ZrNCl, point defect C_{N} in a sheet, 1/8 substitution by PBEsol → calculated widest gap near the Fermi level 1.567 eV, calculated gap between filled and empty levels 0.000 eV
clinopyroxene CaZnGe2O6 (001) (space group C2/c), film thickness 7.9 Å by r2SCAN → ionization potential 6.8 eV
orthorhombic Zn2AlNO2 (100) (space group Cmc21), film thickness 4.7 Å by PBEsol → electron affinity 3.4 eV
wurtz-stannite Cu2ZnSiS4 by LDA → calculated widest gap near the Fermi level 1.300 eV, calculated gap between filled and empty levels 1.300 eV [observed: band gap = 2.97 eV (wurtz-stannite, 300 K, indirect)]
tetragonal Cu2Te2O5Cl2 (space group P-4) by HSE06 (remark: not the ground state; doubtful) → calculated widest gap near the Fermi level 3.042 eV
rhombohedral Co5Pt2Ni (space group R3m), point defect Cu_{Co} (site 3 of 5), doped with 20% copper by PBEsol+DMFT → largest lasting moment of a d shell in the paramagnet 1.534 μB, largest instantaneous moment of a d shell 1.885 μB
tetragonal ScAl2Si (space group P4/mmm), point defect In_{Al}, 1/16 substitution by r2SCAN → substitution energy 0.4 eV
PbHfO3 (space group R-3), (11-20) surface, 5.6 Å film by vdW-DF2 (remark: doubtful: it includes the strain energy of another functional's geometry) → surface energy 0.9 J/m2
In6Ga2TeSe7 (space group Cm) by r2SCAN+D3(BJ) → formation energy -0.6 eV/atom
rhombohedral TaNbCN (space group R-3m), point defect W_{Nb}, 1/8 substitution by PBEsol → density of states within about 0.4 eV of the Fermi level 0.327 states/eV per atom
orthorhombic AgBiSnS4 (space group Imma), point defect Ga_{Sn}, 1/4 substitution by PBEsol → substitution energy 0.3 eV
TiSi4C5 (space group Cm) by HSEsol → calculated widest gap near the Fermi level 2.175 eV, calculated gap between filled and empty levels 2.175 eV
Si2C (space group P2/m), (010) surface, 7.7 Å film by BLYP (remark: doubtful: it includes the strain energy of another functional's geometry) → surface energy 1.7 J/m2
orthorhombic Ni5Al3 (space group Cmmm) by PBEsol+DMFT → largest lasting moment of a d shell in the paramagnet 0.064 μB, largest instantaneous moment of a d shell 0.991 μB, mass enhancement of the quasiparticles 1.293
tetragonal NaLi2CrO4 (100) (space group I-42m), film thickness 10.0 Å by HISS → calculated band gap 3.2 eV
tetragonal Sr4As2Te (space group I41/amd), neutral point defect Va_{As}, 28-atom host supercell by r2SCAN → mean outward shift of the defect site's first shell of neighbours 0.038 Å, largest shift of a host atom 0.112 Å